Computed values

PBEsol run on K4BeAs2 (R-3m), neutral potassium vacancy (VK) (4-fold site), 49 atoms per supercell finished: net magnetic moment of the simulation cell (spin only) = 0.998 Bohr magnetons, largest local magnetic moment (spin contribution) = 0.030 Bohr magnetons
PBEsol run on Zn4SnGeO8 (C2/m), neutral Zn vacancy (6-fold site), 28-atom cell, from the pure elements finished: formation energy = 5.39 eV
HSE06 run on Cu2InSn (Pmmn), (100) slab, slab thickness = 6.1 Å finished: work function Φ = 4.11 eV
PBEsol run on AgAu3O6 (P1) finished: conduction-band effective mass = 1.27 m0
PBEsol run on Ag4TeO5 (I4/m), (100) slab, slab thickness = 12.4 Å finished: γ_surf = 0.80 J/m2
SevenNet-0 (machine-learned potential) run on TaTiCo3Ru3 (Pm) finished: average volume per atom = 13.3 Å³ per atom
r2SCAN+rVV10 run on Ga5AlPSb5 (P1), neutral Sb vacancy (site 3 of 5), 24-atom cell, from the pure elements (remark: doubtful) finished: formation energy = 2.66 eV
PBEsol run on Ca3ZrPd4 (P4/mmm), (110) slab, slab thickness = 9.6 Å finished: theoretical band gap = 0.00 eV
HSEsol run on SrAu6Si (R-3m), (10-10) surface, 9.7 Å film finished: theoretical band gap = 0.00 eV
PET-MAD-S 1.6 (machine-learned potential) run on Ti8CdCu3 (C2/m) finished: average volume per atom = 16.0 Å³ per atom
r2SCAN run on NbCo4Al5 (P4/mmm), neutral niobium vacancy (VNb), pure-element reservoirs, 40-atom supercell finished: formation energy = 1.91 eV
r2SCAN run on trigonal LiNbO3, palladium replacing lithium (PdLi), sublattice concentration 1/14 finished: a-axis lattice constant = 5.164 Å, lattice constant c = 13.93 Å, mean distance between the dopant and its 6 nearest neighbours = 2.312 Å, volume change per atom = 1.363 %
MS0 run on Ti4C3O (R-3m), (11-20) slab, slab thickness = 6.1 Å (remark: doubtful: it includes the strain energy of another functional's geometry) finished: γ_surf = 3.26 J/m2
PET-OMAD-S (machine-learned potential) run on Ta3Mo (P21/m) finished: E_form = -0.11 eV atom⁻¹
r2SCAN run on Rh4Co (C2/m), (001) slab, slab thickness = 11.2 Å finished: density of states N(E) averaged over approximately E_F ± 0.2 eV = 1.407 states/eV per atom, spin polarisation near the Fermi level = -1.32 %, largest local magnetic moment (spin contribution) = 2.197 Bohr magnetons
HSE06 run on KZnP (P-6m2), (11-20) slab, slab thickness = 10.1 Å finished: electron affinity χ = 2.19 eV